Calculated properties

YHF in F-43m, at 4 GPa / LDA / density of states within about 0.2 eV of the Fermi level 0.371 states/eV per atom / mean Fermi velocity 4.773 10⁵ m/s
ScNbC2 in R-3m, ε_biax = -1% in the (11-20) plane / PBEsol / density of states within about 0.2 eV of the Fermi level 0.159 states/eV per atom / mean Fermi velocity 5.285 10⁵ m/s / energy relative to the unstrained cell 3.911 meV/atom / mean in-plane stress, positive in tension -5.368 GPa
TaAl in P4/mmm / PBE (remark: doubtful) / density of states within about 0.2 eV of the Fermi level 0.343 states/eV per atom
NiPd in R-3m / vdW-DF / density of states within about 0.2 eV of the Fermi level 1.638 states/eV per atom / mean Fermi velocity 2.758 10⁵ m/s / spin polarisation near the Fermi level -79.76 % / largest spin moment on one atom 0.778 μB
Ta3B2Si in P-3m1 / AM05 / density of states within about 0.2 eV of the Fermi level 0.366 states/eV per atom
VMoC in P3m1, ε_biax = -1% in the (11-20) plane / rev-vdW-DF2 / density of states within about 0.2 eV of the Fermi level 0.483 states/eV per atom / mean Fermi velocity 4.648 10⁵ m/s / energy relative to the unstrained cell 4.033 meV/atom / mean in-plane stress, positive in tension -5.702 GPa
L10 NiFe in P4/mmm, +0.5% uniaxial strain along [100] / PBE / density of states within about 0.2 eV of the Fermi level 0.637 states/eV per atom / mean Fermi velocity 4.511 10⁵ m/s / spin polarisation near the Fermi level -47.79 % / largest spin moment on one atom 2.654 μB / energy relative to the unstrained cell 0.214 meV/atom / uniaxial stress, positive in tension 1.503 GPa; vs experiment: unstrained Fe0.5Ni0.5 (alloy, Fm-3m): ordered moment = 2.6 μB (for Fe, neutron diffraction and magnetometry)
Ag3Zn3Pb2 in Pmm2, lattice fixed to that of Ag3Zn3Sn2 / PBE / density of states within about 0.2 eV of the Fermi level 0.321 states/eV per atom
ordered PtSi0.25Ge0.75 in Pm, ε_biax = -1.2% in the (001) plane / PBEsol / density of states within about 0.2 eV of the Fermi level 0.474 states/eV per atom
CuZn in Pm-3m, lattice fixed to that of AuZn / LDA / density of states within about 0.2 eV of the Fermi level 0.280 states/eV per atom / mean Fermi velocity 13.21 10⁵ m/s
TaMoS3Se in P3m1, ε_biax = +2% in the (0001) plane / PBE+D3(BJ) / density of states within about 0.2 eV of the Fermi level 0.424 states/eV per atom / energy relative to the unstrained cell 10.94 meV/atom / mean in-plane stress, positive in tension 4.752 GPa
body-centered cubic gold / RPBE / density of states within about 0.2 eV of the Fermi level 0.292 states/eV per atom / mean Fermi velocity 13.78 10⁵ m/s
TiTa in P3m1, at 3 GPa / PBE / density of states within about 0.2 eV of the Fermi level 1.397 states/eV per atom
TiSnSSe3, isolated sheet, ε = +3% along the shortest lattice translation, zero transverse strain / LDA / density of states within about 0.2 eV of the Fermi level 0.239 states/eV per atom / energy relative to the unstrained cell 6.679 meV/atom / uniaxial stress, positive in tension 1.743 N/m
Mo2FeB2 (molybdenum iron boride) in P4/mbm, +2% strain along [100], no Poisson relaxation / PBEsol / density of states within about 0.2 eV of the Fermi level 0.548 states/eV per atom / spin polarisation near the Fermi level -29.87 % / largest spin moment on one atom 1.657 μB / energy relative to the unstrained cell 5.695 meV/atom / uniaxial stress, positive in tension 8.880 GPa
NbWS2Se2 in P-6m2, +1.5% [11-20] uniaxial strain / PBE+D3(BJ) / density of states within about 0.2 eV of the Fermi level 0.467 states/eV per atom / energy relative to the unstrained cell 2.026 meV/atom / uniaxial stress, positive in tension 2.413 GPa